{"formula": "FeNi4Ir", "sg": "Cmmm, No. 65", "xc": "DFT (r2SCAN)", "bulk modulus [GPa]": 229}
{"formula": "Y3PTe2", "sg": "C2/m, No. 12", "xc": "r2SCAN+rVV10", "bulk modulus [GPa]": 73}
{"formula": "RuIrPd2", "sg": "R3m, No. 160", "xc": "DFT (r2SCAN)", "bulk modulus [GPa]": 253}
{"formula": "Y2MgRh", "sg": "P4/mmm", "xc": "DFT (r2SCAN)", "bulk modulus [GPa]": 59}
{"formula": "MgCu2P4", "sg": "Fddd, No. 70", "xc": "DFT (r2SCAN)", "bulk modulus [GPa]": 92}
{"formula": "Mg4TaRh5", "sg": "P4/mmm, No. 123", "xc": "DFT (r2SCAN)", "bulk modulus [GPa]": 139}
{"formula": "Nb7Se12", "sg": "C2/m", "xc": "r2SCAN+rVV10", "bulk modulus [GPa]": 58}
{"formula": "MgInBi", "sg": "F-43m, No. 216", "xc": "r2SCAN+rVV10", "bulk modulus [GPa]": 41}